Calculated properties

an extra O atom in amorphous Ti42C17N41, mean over cells / r2SCAN meta-GGA (remark: not checked against measurements; a most stable site has a host atom moved to another place, and a lower one may have been missed; a cell of the glass isn't fully settled; a learned potential made the glass) / zero-point correction to the solution energy at the most stable site (from triplet O2 gas) 0.03 eV
additional N atom in a-Ru37Ta37N26, averaged over cells / r2SCAN meta-GGA (remark: not checked against measurements; a learned potential made the glass) / ZPE correction to the solution energy at the lowest-energy site, relative to gaseous N2 0.02 eV